near-interface indium dangling bond (backed by two phosphorus atoms and one oxygen atom) in a stack of Al2O3 on indium-terminated InP(001), 0.4 Å into the InP from interface 2, the lower cation-terminated (001) face of InP against Al2O3, total charge 0, reaction: In• + HCl → In-Cl + H | r2SCAN+rVV10 (remark: one path at one site in one model; the released atom ends up bonded, not free; may include a change elsewhere in the stack; not checked against measurements) | energy of the initial state relative to the neutral dangling bond alone and HCl in the gas: -0.08 eV | energy of the transition state relative to the neutral dangling bond alone and HCl in the gas: 0.12 eV | energy of the final state relative to the neutral dangling bond alone and HCl in the gas: -1.50 eV
Si dangling bond (three C back-bonds) near the nitrided SiO2/4H-SiC(0001) and (000-1) interfaces, 0.7 Å into the 4H-SiC from interface 1, the Si face, (0001), of 4H-SiC against nitrided SiO2, total charge 0, reaction: Si• + HCl → Si-Cl + H | RPBE (remark: one path at one site in one model; not checked against measurements) | energy of the initial state relative to the neutral dangling bond alone and HCl in the gas: 1.44 eV | energy of the transition state relative to the neutral dangling bond alone and HCl in the gas: 1.71 eV | energy of the final state relative to the neutral dangling bond alone and HCl in the gas: 1.32 eV | reaction energy from separated reactants to separated products: 0.96 eV